Relaxed structures from a DFT study of interstitial O near the interface of Hf0.5Zr0.5O2/SiO2 on Si(001)

They can include metastable forms and reference structures, such as a clean host or a free molecule. Learned potentials proposed many of the starting structures, and made any amorphous part.

A periodic cell (H4Hf17O131Si122Zr16), relaxed in r2SCAN:
290
Lattice="10.8885 0 0 0 10.8885 0 1.0861 -0.355 38.0228" pbc="T T T"
O 2.856 2.73 0.138
O 8.32 8.114 0.197
Si 4.034 3.857 0.286
Si 9.463 9.27 0.263
Si 1.593 1.733 0.413
Si 2.008 7.051 0.379
Si 4.108 9.39 0.422
Si 7.206 6.97 0.498
Si 7.513 1.801 0.568
Si 9.185 3.58 0.604
Si 0.244 8.149 1.544
Si 2.828 0.053 1.615
Si 8.485 0.021 1.715
Si 5.676 2.782 1.654
Si 3.03 5.463 1.723
Si 5.636 8.194 1.745
Si 8.312 5.385 1.801
Si 0.105 2.765 1.853
Si 4.273 1.379 2.979
Si 9.788 6.796 3.002
Si 1.532 9.532 3.003
Si 1.563 4.157 3.075
Si 4.345 6.804 3.133
Si 7.036 9.573 3.05
Si 9.786 1.295 3.196
Si 6.929 4.103 3.163
Si 5.63 0.027 4.389
Si 2.932 2.738 4.383
Si 8.351 2.704 4.446
Si 0.216 5.49 4.448
Si 2.914 8.189 4.392
Si 8.406 8.167 4.375
Si 5.647 5.467 4.54
Si 0.258 10.837 4.499
Si 1.608 1.372 5.796
Si 6.983 1.361 5.791
Si 4.254 4.079 5.811
Si 9.733 4.091 5.784
Si 1.57 6.845 5.793
Si 7.059 6.837 5.812
Si 4.286 9.542 5.772
Si 9.736 9.498 5.804
Si 8.362 -0.006 7.128
Si 0.215 2.728 7.142
Si 2.909 5.467 7.146
Si 5.662 8.189 7.148
Si 2.952 0.017 7.17
Si 5.642 2.73 7.15
Si 8.392 5.449 7.175
Si 0.204 8.159 7.175
Si 4.317 1.379 8.534
Si 9.717 1.361 8.489
Si 1.558 4.114 8.509
Si 7.001 4.084 8.518
Si 4.295 6.803 8.504
Si 1.568 9.529 8.514
Si 7.028 9.541 8.521
Si 9.744 6.805 8.552
Si 11.054 -0.018 9.847
Si 2.956 2.783 9.849
Si 5.695 0.025 9.882
Si 8.359 2.713 9.873
Si 5.644 5.443 9.885
Si 11.094 5.442 9.909
Si 2.945 8.168 9.866
Si 8.364 8.165 9.9
Si 1.565 1.383 11.091
Si 9.69 4.085 11.239
Si 1.581 6.817 11.245
Si 4.348 9.524 11.197
Si 7.031 1.366 11.297
Si 4.304 4.105 11.297
Si 6.992 6.799 11.257
Si 9.705 9.53 11.282
Si 2.957 0.063 12.404
Si 11.094 2.671 12.473
Si 8.33 5.442 12.636
Si 2.95 5.509 12.646
Si 5.669 8.18 12.639
Si 11.103 8.17 12.607
Si 8.335 -0.032 12.701
Si 5.672 2.728 12.671
Si 1.535 4.049 13.812
Si 1.662 9.607 13.776
Si 4.276 1.287 13.911
Si 9.812 1.317 13.928
Si 9.731 6.821 13.975
Si 6.981 4.092 14.094
Si 4.243 6.927 14.068
Si 6.981 9.502 14.143
Si 2.675 2.49 15.102
Si 0.572 0.194 15.203
Si 8.72 2.909 15.204
Si 10.9 5.179 15.155
Si 5.835 5.792 15.347
Si 3.266 8.771 15.254
Si 5.082 10.402 15.254
Si 8.212 7.901 15.449
O 1.596 1.389 15.651
O 9.752 4.101 15.688
O 7.064 6.786 15.758
H 0.768 5.802 16.263
O 3.27 3.207 16.441
O 8.322 2.028 16.542
H 5.369 -0.031 16.645
O 11.202 10.261 16.603
O 2.472 8.642 16.719
O 5.114 5.527 16.8
O 8.817 8.262 16.944
O 6.46 3.471 17.484
Si 1.253 9.332 17.567
O 11.354 3.765 17.82
Si 7.749 2.619 17.932
O 9.71 5.992 17.922
Si 2.931 3.264 18.015
Si 5.494 4.612 18.067
Si 9.655 7.597 18.173
O 11.156 8.204 18.19
O 1.712 4.322 18.371
O 2.741 1.777 18.563
O 8.884 3.549 18.608
Si 10.126 4.581 18.601
O 4.165 4 18.741
O 1.917 10.188 18.773
O 7.223 1.519 18.968
O 6.278 5.385 19.247
Si 2.073 0.708 19.565
O 8.93 7.842 19.628
O 0.595 1.283 19.924
O 6.642 10.089 20.021
O 10.589 4.867 20.108
Si 7.472 0.59 20.264
O 9.093 0.392 20.357
Si 6.438 5.203 20.845
O 2.938 0.567 20.918
Si 10.368 1.087 21.051
Si 9.207 8.075 21.215
O 7.85 4.624 21.334
O 5.296 4.208 21.448
O 6.345 6.72 21.439
Hf 5.99 8.833 21.364
O 10.408 9.03 21.496
O 7.064 1.239 21.675
O 3.263 5.789 21.698
Zr 9.81 4.54 21.844
O 10.063 2.484 21.887
O 4.124 8.278 21.93
O 9.393 6.684 22.086
O 7.872 8.629 22.071
O 2.888 3.163 22.197
Si 3.91 4.4 22.223
O 1.533 7.7 22.192
O 10.944 0.315 22.363
Si 3.007 7.209 22.413
O 5.363 10.336 22.614
Hf 3.182 1.062 22.818
Zr 0.668 9.259 23.132
O 11.368 4.861 23.166
Zr 7.622 6.649 23.314
O 2.551 9.999 23.322
Hf 6.588 0.881 23.576
O 4.922 1.993 23.626
O 1.601 1.835 23.745
O 3.863 4.631 23.883
O 6.489 5.049 23.855
Hf 10.44 1.575 23.974
O 8.422 1.994 24.016
O 8.908 4.896 23.967
O 5.886 7.641 24.028
O 3.34 7.227 24.087
Hf 1.879 3.843 24.213
Zr 4.428 9.226 24.161
O 11.479 7.86 24.718
O 10.638 -0.228 24.788
Zr 10.452 6.048 24.797
O 8.719 7.462 24.823
O 6.26 10.168 24.918
Zr 7.541 3.643 25.046
Hf 5.058 5.969 25.014
O 3.728 0.355 25.097
O 11.009 3.114 25.286
O 1.414 5.494 25.52
O 6.605 1.697 25.586
Zr 4.567 2.24 25.797
O 2.718 3.035 25.945
O 5.61 4.058 25.956
Hf 2.163 7.34 26.059
O 3.724 8.784 26.085
O 6.704 6.31 26.363
O 3.787 6.064 26.555
O 8.638 9.76 26.575
O 9.797 6.018 26.67
Zr 6.834 -0.238 26.805
Hf 8.308 7.6 26.834
Hf 10.538 10.462 26.835
O 1.469 0.81 26.91
O 1.274 9.141 26.925
O 8.011 3.768 26.957
Zr 3.031 10.492 26.963
O 9.941 1.494 27.098
Hf 0.928 2.747 27.196
O 4.732 0.879 27.399
O 6.528 8.807 27.625
Zr 6.499 4.937 27.928
O 1.902 6.893 28.101
O 9.958 7.937 28.117
O 7.301 1.143 28.242
O 10.398 3.942 28.262
O 2.248 3.771 28.383
Hf 8.885 2.524 28.454
O 4.911 3.639 28.453
Zr 3.355 5.485 28.546
O 8.021 6.189 28.602
Hf 9.952 5.877 28.833
O 5.213 6.404 28.918
O 2.775 9.722 28.949
O 10.611 10.355 28.927
Zr 11.711 8.528 29.054
Zr 5.62 1.884 29.266
O 0.908 1.881 29.422
O 7.296 3.48 29.466
Hf 5.78 8.332 29.459
O 5.421 10.474 29.719
O 3.733 1.506 29.951
O 11.079 6.937 30.203
O 9.254 1.894 30.348
Hf 2.353 2.963 30.274
O 2.919 5.093 30.444
O 7.382 8.197 30.459
Hf 3.618 10.367 30.591
Zr 10.885 0.502 30.665
O 9.541 4.692 30.806
O 4.418 8.475 30.968
O 0.899 9.373 30.977
O 5.834 2.532 31.322
Zr 7.915 3.264 31.485
O 1.974 0.874 31.677
O 1.041 3.696 31.713
Si 10.572 4.519 32.029
Si 7.71 8.421 32.024
O 3.486 3.364 32.158
O 7.077 4.974 32.155
Hf 11.163 7.874 32.228
O 2.395 7.224 32.335
O 9.173 7.866 32.291
O 9.879 0.13 32.385
O 7.465 9.974 32.377
Si 4.828 2.608 32.604
Zr 2.512 5.186 32.552
O 7.787 1.722 32.721
O 11.22 5.824 32.712
O 3.216 9.848 32.77
O 6.504 7.622 32.861
Si 8.398 0.263 33.014
O 4.28 1.119 32.984
O 4.734 5.964 33.042
Hf 4.06 7.966 33.035
Si 2.761 0.487 33.07
O 9.759 3.606 33.14
Si 6.381 5.967 33.188
O 5.436 3.336 33.932
O 11.199 8.73 34.017
O 1.934 0.788 34.39
O 2.435 5.224 34.514
O 8.239 0.074 34.634
O 7.191 5.849 34.598
Si 9.983 3.449 34.801
O 3.413 7.642 34.897
O 11.509 2.891 35.142
O 8.79 2.518 35.329
O 9.261 7.477 35.33
O 3.483 2.558 35.411
O 9.642 4.921 35.361
Si 1.956 1.964 35.519
Si 5.109 2.818 35.462
Si 2.445 6.483 35.534
Si 10.755 8.154 35.45
Si 7.806 1.258 35.645
O 6.195 1.592 35.611
Si 8.492 6.069 35.561
O 11.825 7 35.827
O 5.436 3.826 36.704
O 10.804 9.241 36.688
O 1.866 1.277 36.986
O 2.879 5.907 36.992
O 8.159 0.799 37.144
O 7.874 5.998 37.062
H 5.844 9.608 37.235
H 10.755 3.647 37.296
O 4.112 7.9 37.967

A periodic cell (H4Hf17O131Si122Zr16), relaxed in r2SCAN:
290
Lattice="10.8885 0 0 0 10.8885 0 1.0861 -0.355 38.0228" pbc="T T T"
O 2.858 2.747 0.139
O 8.324 8.13 0.195
Si 4.037 3.873 0.282
Si 9.468 9.286 0.258
Si 1.598 1.748 0.415
Si 2.015 7.068 0.378
Si 4.114 9.407 0.419
Si 7.21 6.985 0.496
Si 7.518 1.816 0.568
Si 9.191 3.597 0.602
Si 0.251 8.168 1.541
Si 2.836 0.071 1.615
Si 8.494 0.039 1.714
Si 5.682 2.802 1.651
Si 3.039 5.482 1.722
Si 5.643 8.213 1.743
Si 8.32 5.403 1.799
Si 0.111 2.784 1.853
Si 4.281 1.4 2.978
Si 9.795 6.816 3
Si 1.538 9.552 3.001
Si 7.044 9.593 3.048
Si 1.57 4.178 3.073
Si 4.353 6.824 3.131
Si 9.793 1.315 3.196
Si 6.935 4.124 3.16
Si 5.64 0.049 4.387
Si 8.358 2.727 4.445
Si 2.939 2.761 4.381
Si 0.225 5.512 4.444
Si 2.922 8.211 4.39
Si 8.415 8.189 4.373
Si 0.267 -0.029 4.498
Si 5.656 5.489 4.539
Si 1.617 1.395 5.796
Si 6.99 1.385 5.789
Si 4.262 4.104 5.809
Si 9.742 4.114 5.781
Si 1.578 6.868 5.789
Si 7.069 6.86 5.811
Si 9.745 9.521 5.802
Si 4.295 9.566 5.769
Si 8.372 0.021 7.123
Si 0.224 2.753 7.141
Si 5.648 2.754 7.149
Si 2.92 5.495 7.144
Si 5.673 8.215 7.146
Si 2.962 0.042 7.17
Si 8.403 5.474 7.173
Si 0.216 8.183 7.173
Si 4.324 1.405 8.537
Si 9.727 1.386 8.488
Si 1.569 4.141 8.504
Si 7.01 4.108 8.513
Si 4.304 6.833 8.502
Si 1.581 9.553 8.512
Si 7.037 9.573 8.516
Si 9.754 6.833 8.551
Si 11.067 0.005 9.845
Si 5.706 0.053 9.884
Si 8.363 2.735 9.869
Si 2.961 2.81 9.852
Si 5.655 5.471 9.877
Si 11.108 5.47 9.903
Si 2.963 8.204 9.871
Si 8.377 8.204 9.893
Si 1.569 1.407 11.095
Si 9.699 4.109 11.223
Si 1.597 6.847 11.238
Si 6.997 6.842 11.238
Si 4.365 9.562 11.213
Si 7.041 1.389 11.305
Si 4.32 4.132 11.291
Si 9.717 9.564 11.285
Si 2.978 0.112 12.419
Si 11.078 2.683 12.47
Si 2.97 5.539 12.634
Si 8.345 5.489 12.595
Si 5.693 8.211 12.649
Si 11.124 8.204 12.6
Si 8.347 -0.005 12.718
Si 5.685 2.758 12.674
Si 1.546 4.062 13.762
Si 1.676 9.646 13.772
Si 4.295 1.334 13.948
Si 9.745 6.84 13.946
Si 9.792 1.36 13.968
Si 7.008 4.156 14.052
Si 4.261 6.952 14.066
Si 7.017 9.515 14.172
Si 2.665 2.541 15.112
Si 10.921 5.193 15.099
Si 0.576 0.229 15.2
Si 8.7 2.989 15.224
Si 3.285 8.802 15.242
Si 5.861 5.816 15.339
Si 5.106 10.425 15.262
Si 8.265 7.886 15.471
O 1.594 1.427 15.659
O 9.816 4.105 15.703
O 7.082 6.808 15.77
H 0.826 5.833 16.169
O 8.072 2.171 16.506
O 3.149 3.325 16.456
O 11.217 10.284 16.595
H 5.378 -0.026 16.662
O 2.493 8.665 16.705
O 5.146 5.505 16.772
O 8.935 8.143 16.96
Si 1.308 9.401 17.562
O 5.952 3.222 17.698
Si 7.412 2.585 17.914
Si 2.654 3.428 17.994
O 10.077 5.97 17.988
O 1.201 4.123 18.076
Si 5.243 4.617 18.105
Si 9.802 7.558 18.209
O 11.236 8.307 18.271
O 9.71 3.314 18.465
O 8.324 3.812 18.57
O 2.707 1.967 18.651
O 3.763 4.372 18.707
Si 10.693 4.645 18.682
O 2.03 10.307 18.692
O 7.238 1.351 18.902
O 6.139 5.322 19.249
Si 2.1 0.786 19.561
O 9.005 7.748 19.635
O 0.588 1.253 19.923
O 6.651 9.997 20.026
Si 7.474 0.504 20.25
O 10.827 4.931 20.252
O 9.093 0.328 20.371
Si 6.406 5.157 20.833
O 2.96 0.593 20.91
Si 10.359 1.054 21.046
Si 9.226 8.021 21.223
O 7.845 4.626 21.314
O 6.313 6.672 21.434
Hf 5.979 8.774 21.382
O 5.283 4.15 21.463
O 10.401 9.007 21.516
O 7.048 1.19 21.642
O 3.263 5.76 21.715
Zr 9.807 4.509 21.847
O 10.043 2.456 21.868
O 4.101 8.253 21.933
O 9.415 6.646 22.118
O 7.874 8.559 22.058
O 2.864 3.145 22.214
Si 3.901 4.368 22.241
O 1.518 7.665 22.211
O 10.95 0.298 22.364
Si 2.994 7.18 22.425
O 5.363 10.299 22.613
Hf 3.171 1.045 22.821
Zr 0.663 9.239 23.142
O 11.347 4.816 23.189
Zr 7.614 6.605 23.302
O 2.547 9.979 23.316
Hf 6.581 0.854 23.557
O 4.915 1.966 23.616
O 1.592 1.809 23.759
O 3.857 4.599 23.9
O 6.477 5.016 23.861
Hf 10.434 1.55 23.974
O 8.412 1.964 24.002
O 8.898 4.859 23.962
O 5.878 7.614 24.01
O 3.332 7.202 24.097
Hf 1.868 3.817 24.23
Zr 4.421 9.204 24.162
O 11.467 7.842 24.728
Zr 10.44 6.029 24.79
O 8.699 7.428 24.818
O 10.629 10.64 24.791
O 6.254 10.149 24.913
Zr 7.532 3.612 25.049
Hf 5.052 5.948 25.02
O 3.721 0.332 25.097
O 10.999 3.079 25.3
O 1.401 5.474 25.524
O 6.598 1.676 25.576
Zr 4.56 2.219 25.791
O 2.711 3.008 25.96
O 5.603 4.035 25.968
Hf 2.154 7.318 26.066
O 3.718 8.763 26.087
O 6.689 6.296 26.367
O 3.778 6.041 26.559
O 8.631 9.737 26.569
O 9.785 5.998 26.666
Hf 8.3 7.579 26.829
Hf 10.531 10.438 26.84
Zr 6.831 10.635 26.799
O 1.459 0.785 26.916
O 1.271 9.122 26.929
O 8.003 3.749 26.958
Zr 3.026 10.473 26.965
O 9.931 1.468 27.109
Hf 0.921 2.722 27.209
O 4.724 0.869 27.398
O 6.518 8.797 27.624
Zr 6.491 4.92 27.932
O 1.895 6.873 28.107
O 9.956 7.921 28.109
O 7.29 1.129 28.239
O 10.388 3.924 28.265
O 2.237 3.758 28.391
Hf 8.877 2.506 28.456
O 4.901 3.634 28.471
Zr 3.352 5.468 28.554
O 8.016 6.175 28.601
Hf 9.947 5.862 28.829
O 5.21 6.393 28.922
O 10.604 10.335 28.932
O 2.771 9.704 28.95
Zr 11.707 8.511 29.057
Zr 5.611 1.869 29.269
O 0.903 1.864 29.426
O 7.29 3.465 29.469
Hf 5.775 8.322 29.459
O 5.412 10.464 29.722
O 3.725 1.493 29.954
O 11.069 6.925 30.204
Hf 2.347 2.95 30.281
O 9.248 1.878 30.351
O 2.912 5.082 30.452
O 7.379 8.194 30.459
Hf 3.609 10.354 30.593
Zr 10.879 0.488 30.669
O 9.537 4.68 30.806
O 4.413 8.464 30.97
O 0.901 9.361 30.978
O 5.829 2.518 31.324
Zr 7.909 3.253 31.487
O 1.969 0.864 31.682
O 1.035 3.683 31.718
Si 10.566 4.509 32.03
Si 7.707 8.414 32.025
O 3.481 3.354 32.163
O 7.073 4.963 32.157
Hf 11.16 7.863 32.229
O 2.392 7.213 32.337
O 9.169 7.858 32.293
O 9.875 0.12 32.391
O 7.46 9.965 32.385
Si 4.825 2.598 32.606
Zr 2.507 5.175 32.558
O 7.784 1.713 32.725
O 11.216 5.814 32.713
O 3.212 9.839 32.773
O 6.5 7.612 32.858
Si 8.394 0.254 33.02
O 4.277 1.11 32.991
O 4.731 5.955 33.048
Hf 4.057 7.957 33.034
Si 2.758 0.478 33.075
O 9.753 3.6 33.142
Si 6.378 5.959 33.19
O 5.436 3.329 33.931
O 11.2 8.725 34.015
O 1.933 0.783 34.396
O 2.43 5.223 34.521
O 8.235 0.071 34.641
O 7.191 5.846 34.6
Si 9.98 3.447 34.802
O 3.41 7.642 34.897
O 11.506 2.889 35.142
O 8.786 2.518 35.332
O 9.261 7.478 35.329
O 3.482 2.559 35.412
O 9.64 4.921 35.362
Si 10.755 8.156 35.449
Si 1.955 1.964 35.521
Si 5.108 2.818 35.462
Si 2.443 6.485 35.537
Si 7.803 1.258 35.65
O 6.192 1.592 35.619
Si 8.492 6.07 35.561
O 11.823 7.003 35.833
O 5.437 3.834 36.698
O 10.806 9.25 36.682
O 1.867 1.284 36.991
O 2.882 5.918 36.996
O 8.16 0.805 37.15
O 7.877 6.007 37.064
H 5.849 9.625 37.232
H 10.763 3.666 37.295
O 4.117 7.917 37.964

A periodic cell (H4Hf17O131Si122Zr16), relaxed in r2SCAN:
290
Lattice="10.8885 0 0 0 10.8885 0 1.0861 -0.355 38.0228" pbc="T T T"
O 2.862 2.744 0.138
O 8.328 8.127 0.194
Si 4.041 3.869 0.282
Si 9.471 9.283 0.258
Si 1.601 1.745 0.414
Si 2.018 7.065 0.378
Si 4.117 9.404 0.419
Si 7.215 6.982 0.496
Si 7.522 1.813 0.567
Si 9.195 3.594 0.601
Si 0.255 8.165 1.54
Si 2.84 0.068 1.614
Si 8.498 0.036 1.713
Si 5.686 2.799 1.651
Si 3.043 5.479 1.721
Si 5.647 8.21 1.742
Si 8.324 5.4 1.798
Si 0.114 2.781 1.852
Si 4.284 1.396 2.977
Si 9.799 6.813 2.999
Si 1.542 9.548 3
Si 7.048 9.59 3.047
Si 1.574 4.174 3.072
Si 4.356 6.821 3.131
Si 9.796 1.312 3.195
Si 6.939 4.12 3.16
Si 5.643 0.046 4.386
Si 8.362 2.724 4.444
Si 2.943 2.757 4.38
Si 0.229 5.509 4.444
Si 2.926 8.208 4.389
Si 8.418 8.186 4.372
Si 0.271 -0.032 4.497
Si 5.66 5.486 4.538
Si 1.621 1.392 5.795
Si 6.994 1.382 5.789
Si 4.265 4.101 5.809
Si 9.746 4.112 5.781
Si 1.581 6.865 5.789
Si 7.072 6.857 5.811
Si 9.749 9.518 5.802
Si 4.298 9.563 5.769
Si 8.376 0.018 7.122
Si 0.228 2.75 7.14
Si 5.652 2.751 7.149
Si 2.923 5.492 7.143
Si 5.676 8.213 7.145
Si 2.966 0.039 7.169
Si 8.407 5.471 7.173
Si 0.22 8.18 7.173
Si 4.327 1.402 8.537
Si 9.731 1.383 8.487
Si 1.573 4.138 8.504
Si 7.014 4.105 8.512
Si 4.308 6.831 8.501
Si 1.584 9.55 8.512
Si 7.041 9.57 8.516
Si 9.758 6.83 8.55
Si 11.071 0.003 9.844
Si 5.71 0.051 9.884
Si 8.367 2.732 9.868
Si 2.964 2.807 9.851
Si 5.659 5.469 9.876
Si 11.112 5.467 9.903
Si 2.967 8.201 9.87
Si 8.381 8.201 9.892
Si 1.572 1.405 11.095
Si 9.702 4.107 11.222
Si 1.601 6.845 11.238
Si 7.001 6.84 11.237
Si 4.368 9.56 11.212
Si 7.045 1.387 11.304
Si 4.324 4.129 11.29
Si 9.72 9.562 11.285
Si 2.981 0.11 12.418
Si 11.081 2.681 12.47
Si 2.973 5.536 12.633
Si 8.348 5.486 12.595
Si 5.696 8.209 12.649
Si 11.127 8.202 12.599
Si 8.35 -0.007 12.718
Si 5.688 2.756 12.674
Si 1.549 4.06 13.761
Si 1.679 9.644 13.772
Si 4.298 1.332 13.947
Si 9.749 6.838 13.946
Si 9.795 1.358 13.968
Si 7.011 4.154 14.051
Si 4.265 6.95 14.065
Si 7.02 9.514 14.172
Si 2.668 2.539 15.111
Si 10.924 5.192 15.098
Si 0.58 0.227 15.2
Si 8.703 2.988 15.224
Si 3.289 8.799 15.241
Si 5.864 5.814 15.338
Si 5.11 10.423 15.262
Si 8.268 7.885 15.471
O 1.598 1.425 15.658
O 9.818 4.104 15.702
O 7.085 6.806 15.769
H 0.83 5.832 16.168
O 8.074 2.171 16.506
O 3.151 3.325 16.456
O 11.221 10.282 16.594
H 5.382 -0.027 16.662
O 2.497 8.662 16.704
O 5.149 5.505 16.772
O 8.938 8.143 16.959
Si 1.312 9.399 17.561
O 5.953 3.22 17.697
Si 7.413 2.585 17.913
Si 2.657 3.426 17.994
O 10.08 5.969 17.986
O 1.202 4.12 18.076
Si 5.245 4.616 18.104
Si 9.805 7.557 18.208
O 11.239 8.306 18.271
O 9.711 3.314 18.464
O 2.712 1.965 18.65
O 8.325 3.813 18.57
O 3.764 4.372 18.706
Si 10.695 4.643 18.681
O 2.034 10.305 18.691
O 7.239 1.352 18.903
O 6.142 5.32 19.248
Si 2.104 0.784 19.56
O 9.008 7.746 19.633
O 0.592 1.251 19.921
O 6.653 9.996 20.025
Si 7.477 0.503 20.249
O 10.829 4.931 20.25
O 9.096 0.327 20.368
Si 6.409 5.156 20.832
O 2.964 0.592 20.909
Si 10.363 1.052 21.043
Si 9.23 8.02 21.222
O 7.847 4.628 21.315
O 6.314 6.671 21.432
Hf 5.981 8.773 21.381
O 5.286 4.149 21.462
O 10.403 9.007 21.514
O 7.053 1.188 21.642
O 3.266 5.759 21.713
Zr 9.81 4.508 21.845
O 10.046 2.455 21.865
O 4.102 8.253 21.932
O 9.42 6.646 22.117
O 7.877 8.558 22.056
O 2.866 3.144 22.213
Si 3.903 4.367 22.239
O 1.52 7.664 22.21
O 10.953 0.298 22.362
Si 2.997 7.179 22.424
O 5.365 10.299 22.612
Hf 3.174 1.044 22.82
Zr 0.665 9.238 23.14
O 11.35 4.814 23.187
Zr 7.617 6.603 23.298
O 2.55 9.978 23.315
Hf 6.584 0.853 23.556
O 4.919 1.965 23.616
O 1.596 1.808 23.758
O 3.86 4.598 23.898
O 6.48 5.014 23.86
Hf 10.437 1.55 23.972
O 8.416 1.963 24
O 8.901 4.857 23.96
O 5.881 7.613 24.007
O 3.335 7.201 24.095
Hf 1.871 3.816 24.229
Zr 4.423 9.203 24.16
O 11.469 7.842 24.727
Zr 10.443 6.028 24.788
O 8.701 7.425 24.816
O 10.632 10.639 24.789
O 6.257 10.147 24.912
Zr 7.536 3.611 25.047
Hf 5.056 5.948 25.018
O 3.724 0.331 25.096
O 11.003 3.077 25.299
O 1.404 5.473 25.523
O 6.601 1.674 25.575
Zr 4.563 2.218 25.79
O 2.715 3.007 25.959
O 5.607 4.034 25.967
Hf 2.157 7.316 26.063
O 3.721 8.762 26.086
O 6.691 6.296 26.366
O 3.781 6.039 26.557
O 8.634 9.736 26.567
O 9.788 5.997 26.664
Hf 8.303 7.577 26.827
Hf 10.534 10.436 26.838
Zr 6.835 10.634 26.797
O 1.463 0.783 26.915
O 1.274 9.12 26.927
O 8.006 3.748 26.956
Zr 3.03 10.472 26.963
O 9.934 1.466 27.108
Hf 0.925 2.721 27.207
O 4.728 0.868 27.396
O 6.521 8.796 27.623
Zr 6.494 4.919 27.93
O 1.898 6.872 28.105
O 9.96 7.92 28.107
O 7.293 1.127 28.238
O 10.392 3.923 28.263
O 2.24 3.757 28.39
Hf 8.88 2.505 28.454
O 4.905 3.631 28.469
Zr 3.355 5.467 28.552
O 8.019 6.173 28.599
Hf 9.95 5.861 28.827
O 5.212 6.392 28.92
O 2.775 9.703 28.949
O 10.607 10.334 28.931
Zr 11.71 8.51 29.055
Zr 5.615 1.868 29.267
O 0.907 1.863 29.425
O 7.293 3.463 29.467
Hf 5.779 8.32 29.458
O 5.417 10.463 29.722
O 3.729 1.491 29.953
O 11.071 6.924 30.203
O 9.251 1.877 30.349
Hf 2.351 2.949 30.279
O 2.916 5.08 30.45
O 7.383 8.192 30.458
Hf 3.612 10.353 30.592
Zr 10.882 0.486 30.667
O 9.54 4.678 30.805
O 4.417 8.462 30.968
O 0.902 9.359 30.977
O 5.832 2.517 31.323
Zr 7.913 3.251 31.485
O 1.972 0.862 31.681
O 1.039 3.682 31.716
Si 10.57 4.507 32.029
Si 7.71 8.412 32.023
O 3.484 3.352 32.162
O 7.077 4.962 32.156
Hf 11.163 7.861 32.228
O 2.395 7.211 32.336
O 9.172 7.856 32.292
O 9.878 0.118 32.389
O 7.464 9.963 32.384
Si 4.828 2.596 32.606
Zr 2.51 5.174 32.556
O 7.787 1.712 32.724
O 11.219 5.812 32.711
O 3.216 9.837 32.771
O 6.503 7.61 32.857
Si 8.397 0.253 33.018
O 4.28 1.108 32.989
O 4.735 5.953 33.047
Hf 4.061 7.955 33.033
Si 2.761 0.476 33.074
O 9.757 3.598 33.141
Si 6.382 5.957 33.189
O 5.439 3.327 33.931
O 11.203 8.723 34.014
O 1.937 0.782 34.395
O 2.433 5.221 34.52
O 8.239 0.069 34.639
O 7.195 5.844 34.599
Si 9.984 3.445 34.801
O 3.413 7.64 34.896
O 11.51 2.887 35.141
O 8.79 2.515 35.331
O 9.265 7.476 35.328
O 3.485 2.557 35.411
O 9.644 4.919 35.361
Si 10.758 8.154 35.448
Si 1.959 1.962 35.52
Si 5.112 2.816 35.461
Si 2.446 6.482 35.535
Si 7.807 1.256 35.649
O 6.196 1.59 35.618
Si 8.496 6.068 35.56
O 11.827 7.001 35.831
O 5.44 3.831 36.698
O 10.809 9.247 36.681
O 1.871 1.281 36.99
O 2.885 5.915 36.995
O 8.164 0.803 37.148
O 7.881 6.005 37.063
H 5.853 9.62 37.231
H 10.766 3.661 37.294
O 4.121 7.913 37.964
